## As$_{2}$La$_{2}$Ni (space group P6$_{3}$/mmc, hexagonal)
r2SCAN results
calculated energy band gap: 0.00 eV

## PbV2Cl6 (space group P-31m)
r2SCAN+U+rVV10 results
energy above the hull (EAH): 33 meV atom⁻¹
volumetric mass density: 3.91 g/cm³
formation energy E$_{f}$ calculated with spin–orbit coupling (SOC): -1.477 eV per atom

## TaVW$_{14}$ (space group Cmmm, orthorhombic)
r2SCAN results
unscreened plasma frequency: 6.54 eV
r.m.s. Fermi speed: 8.68 ×10⁵ m/s
electrical resistivity times electron MFP: 10.8 ×10⁻¹⁶ Ω m²
ω$_{p}$,min: 6.42 eV
max. plasma freq.: 6.62 eV
ρ$_{0λ}$ along the best axis: 10.5 ×10⁻¹⁶ Ω m²

## AlPdPtSc (space group F$\bar{4}$3m, cubic)
r2SCAN results
volume per atom: 15.9 Å³/atom